CF3C(O)2CHC(CF3)O* + O* -> CF3C(O)2CC(CF3)O* + OH* on Ir (100) / r²SCAN+rVV10//rev-vdW-DF2 (remark: the same calculation in rev-vdW-DF2 missed its lab check) / transition-state energy relative to the separately adsorbed reactants: 1.23 eV
surface step CH3CH2OH* + Cl* → CH3CH2O* + HCl* on an Ru(0001) slab carrying 5.9 preadsorbed Cl atoms per nm², surface cell area 1.02 nm² / RPBE//rev-vdW-DF2 / transition-state energy relative to the separately adsorbed reactants: 2.15 eV / reverse activation barrier from the separately adsorbed products: 0.89 eV / change in transition-state energy from the clean surface, with both energies relative to the gas: 0.79 eV